At the DFT (r2SCAN) level, Sc2Zr3C4 (space group C2/m) shows a theoretical density of 5.21 g/cc, an energy relative to competing phases of 16 meV atom⁻¹, an atomisation energy per atom of 7.02 eV per atom and an electronic DOS g(EF) of 0.27 per eV per atom. At the evGW0 level, Ge₃P₄ (space group P4̄3m, cubic) shows a theoretical bandgap of 0.89 eV. According to Eliashberg theory (on r2SCAN's linear response, with PBEsol's spin-orbit correction), Rb₂Sb₃Te₆ (space group C2/m, monoclinic) has an electronic heat capacity coefficient calculated with r2SCAN, after any correction for spin-orbit interaction of 16.17 mJ/(mol K²), a Tc (anisotropic Eliashberg, r2SCAN, any SOC correction included) of 0.0 K, an electron-phonon coupling parameter λel-ph of 0.38, a superconducting Tc within the isotropic approximation to Eliashberg theory of 0.0 K, a λ⟨ω²⟩ (r2SCAN, with any SOC correction) of 33 meV² and an α²F-weighted log-average phonon energy from r2SCAN, including any correction for SOC of 7.2 meV. At the r2SCAN+rVV10 level, Sc₂AgHg (space group Fm3̄m, cubic) shows a net magnetization of 0.00 Bohr magnetons per atom. At the DFT (r2SCAN) level, Y₉Al₅S₂₁ (space group R3, rhombohedral) shows a net magnetization of 0.00 Bohr magnetons per atom. According to DFT (r2SCAN), the (112̄0) face of Mg₂ZnP₂ (space group P3m1, trigonal) has a specific surface energy of 0.88 J/m². According to DFT (r2SCAN), MgCd2Te3 (space group Imm2) has an ε∞ (r2SCAN) of 6.46. According to DFT (r2SCAN), Cu2CdGeTe3S (space group Cm) has an average volume per atom of 26.2 Å3/atom. According to DFT (r2SCAN), ScIrO₄ (space group P2/c, monoclinic) has a shear modulus G of 74 GPa and an E-modulus of 198 GPa. According to r2SCAN+rVV10, 1T-VCl2 (space group P-3m1) has a net magnetization of 0.00 Bohr magnetons per atom. At the r2SCAN+U level, Cu₂Ta₂O₇ (space group C2/c, monoclinic) shows a net magnetization of 0.00 Bohr magnetons per atom. According to DFT (r2SCAN), phoenicochroite (dilead chromate oxide) has a theoretical density of 6.97 g/cc, an energy relative to competing phases of -29 meV atom⁻¹ and an atomisation energy per atom of 4.56 eV per atom. Measurements on Pb2CrO5 (C2/m) find a density of 7.01 g/cm³ (phoenicochroite). According to hybrid DFT (HSE06), Ca3Te2S (space group C2/c) has a theoretical min. direct gap of 3.04 eV and a theoretical E_gap with SO coupling of 2.16 eV. According to DFT (r2SCAN), Hg₃BeSe₄ (space group P4̄3m, cubic) has an average volume per atom of 25.9 Å3/atom. At the Boltzmann equation in r2SCAN level, Cu₃PSe₂S₂ (space group Pmn2₁, orthorhombic) shows a relative coherence contribution to the lattice thermal conductivity at 300 K (BTE, r2SCAN) of 5.07 %, a ratio of the largest to the smallest principal lattice thermal conductivity at 300 K calculated with r2SCAN of 1.37, a lattice thermal conductivity along the least conductive direction at 300 K (r2SCAN) of 2.20 W/(m K), a mean phonon Γ/ω (r2SCAN, 300 K) of 3.5 % and a directionally averaged lattice thermal conductivity κL at 300 K from the r2SCAN phonon BTE of 2.61 W/(m K). According to DFT (PBEsol), Y₂Fe₂Si₂C (space group C2/m, monoclinic) has an incompressibility of 139 GPa.